First-principles data

Task: estimate the RPBE result for LiTaO3 in R3c (LiNbO3-type structure, in tension along [10-10], other stresses relaxed).
Answer: true stress at 6.9% tensile strain 6.83 GPa, true stress at 7.5% tensile strain 6.55 GPa and true stress at 10% tensile strain 5.66 GPa

Q: What does HSE06-D3(BJ)//r2SCAN+rVV10 give for the reaction SiH2* → SiH* + H* (decomposition of an adsorbed fragment; the group's H moves to a surface Si atom that is two bonds from its site) bridging the two atoms of one dimer (Si and Ge) on otherwise unpassivated Si(001)-(2×1) (surface cell area 2.36 nm²) (remark: r2SCAN+rVV10 missed its lab check on barriers; the path was followed in a higher electronic state)?
A: The activation energy Ea is 1.16 eV and the reverse reaction barrier is 1.08 eV.

Task: estimate the HISS result for self-trapped holes (a peroxide at charge +2) in amorphous InGaZnO4 (on atoms within a few Å of an O site at the top of the valence band, originally bonded to Zn at 1.91 Å, In at 2.04 Å, In at 2.10 Å) (remark: a learned potential made the glass; not checked against measurements, and a related check on crystals missed; a single hole may be bound too weakly; one site in one model).
Answer: effective U of the defect -0.70 eV

Task: estimate the r2SCAN + Landauer transport result for the Σ3 (55-1)/(117)[1-10] asymmetric tilt grain boundary in rock-salt TiC (remark: this method missed its lab check on pure metals' clean boundaries).
Answer: RA product 19.8 fΩ m², average electron reflection coefficient, incident from the (55-1) grain 86.5 %, average electron reflection coefficient, incident from the (117) grain 85.9 % and Landauer–Büttiker conductance per unit area 0.04358 ×10¹⁵ S/m²

Q: What does HSE06 on r2SCAN+rVV10 geometries give for Li_Al substitutional defect at the 180° DW on (10-10) in wz-AlN (zigzag IDB*, defect charge -2 e, 1 defect/93 Å² of domain wall) (remark: not checked against measurements; uncorrected for its images' field, which can attract the wall)?
A: The binding energy between defect and domain wall, Eb > 0 for attraction is 0.256 eV and the unsigned energy difference of the defect between the two domains is 0.000 eV.

Task: estimate the r2SCAN+rVV10 result for wurtzite-phase AlN in which 4.17% of the anions are replaced by carbon and 4.17% by oxygen (unstrained Al48C2N44O2 supercell) (remark: this method missed its lab check).
Answer: optical dielectric constant normal to the c-axis 4.24 and extraordinary component of the high-frequency dielectric tensor, E ∥ c 4.45

Task: estimate the RPBE on rescaled r2SCAN geometries result for the Mo_Cu–Cl_Cu defect pair in Cu in Fm-3m, No. 225 (108-site supercell, 3.96 Å apart, on lattice sites 3.57 Å apart, sharing no host neighbours) (remark: the same calculation in r2SCAN missed its lab check on indium's pairs in Cu and Ag).
Answer: binding energy (positive for attraction) -0.083 eV

Task: estimate the PBEsol result for oxygen-deficient Ga-doped rutile TiO2 (2 Ti-site Ga and 1 O vacancy in 8 f.u.) (lowest in energy of the configurations sampled, zero-stress P1 structure, undistorted rutile axes a ≤ b, monodomain at 0 K with strain held fixed) (remark: the same calculation in r2SCAN+rVV10 missed its lab check; functionals disagree on whether it's polar; the cell is polar, so this may be a frozen ferroelectric's response; undoped rutile TiO2 comes out much too soft).
Answer: static relative permittivity εr (lowest principal value) 55.9, second-largest eigenvalue of the total (electronic + ionic) dielectric tensor 93.5 and largest principal zero-frequency dielectric constant 133

Task: estimate the ωB97X-D3(BJ) result for gaseous ZnMe(NiPr2)⁺ (doublet, cation of: (diisopropylamido)(methyl)zinc).
Answer: zero-point energy EZP 6.282 eV

Q: What does RPBE on rescaled PBEsol geometries give for the non-close-packed step running along [11-2] on the (111) surface of CoSi2 (fluorite structure, unreconstructed, terraces terminated by a complete Si-Co-Si trilayer, single-layer step, from vicinal (132) with terrace width 7.5 Å, third most stable edge termination in PBEsol at mid-range chemical potentials, lowest-coordinated atom 4-fold Co, Si deficit of 1 per period relative to bulk plus terraces) (remark: the same calculation in r2SCAN+rVV10 missed its lab check)?
A: The step formation energy per period at chemical potentials midway between the elemental limits is 1688 meV, the step energy per unit length at chemical potentials midway between the pure-element limits is 255.9 meV/Å, the E_step per period (Co-rich, μ_Co = μ of pure Co) is 1370 meV and the E_step per period (Si-rich, μ_Si = μ of pure Si) is 2005 meV.

Q: What does r2SCAN+rVV10 give for the reaction Si-C + NH3 → Si-NH2 + H-C of one molecule with one Si-C bond in hydrogenated amorphous silicon carbide (a-SiC:H, 42 at.% H, Si40C44H60 cell) (attack at Si in 4-fold C coordination, breaking a typical 1.9 Å bond to C, which has 2 H and 2 Si nearest neighbors and bond angles of 106°, 108° and 109° with that bond) (remark: this method missed its lab check on reaction energies; the glass is a bond-switching model)?
A: The ΔG of reaction at 25 °C, 1 bar per gas is 2.33 eV, the ΔG of reaction at 400 °C, 1 bar per gas is 2.96 eV and the ΔG of reaction at 900 °C, 1 bar per gas is 3.77 eV.

Q: What does a mean-field microkinetic model on optB88-vdW//rev-vdW-DF2 (worse than guessing on published processes) give for Ru(EtCp)2 + O3 thermal ALD of Ru on an Ru(10-15) substrate (doses: 10 Pa for 2 s then 100 Pa for 10 s, with 5 s purges) (remark: this model missed its lab check; every site acts as a step edge in the model; the precursor already loosens a ligand as it lands; the model has no sink for the precursor's carbon, so any that stays limits growth; saturation is unsure, as dense layers rebuild the surface; self-limited growth)?
A: The net Ru atom uptake per ALD cycle at 200 °C is 1.4 atoms/nm², the net Ru atom uptake per ALD cycle at 300 °C is 1.6 atoms/nm² and the net Ru atom uptake per ALD cycle at 400 °C is 1.7 atoms/nm².